Computed values

Task: estimate the HSE06 result for Ta on Ga's site in zinc-blende GaAs (space group F-43m) (charge +1, spin 1/2, about D2d symmetry, nucleus: As with 3 Ga at 2.48 to 2.50 Å and 1 Ta at 2.50 Å, 2.5 Å from the atom with the most spin, mean of 4 alike) (remark: the isotropic part lacks core polarization; in a test radical the isotropic part was over 25% off the all-electron value).
Answer: ⁷⁵As A-tensor principal value closest to zero -40.9 MHz, ⁷⁵As hyperfine principal component A2 (ordered by magnitude) -42.6 MHz and ⁷⁵As principal hyperfine coupling constant of largest magnitude -52.8 MHz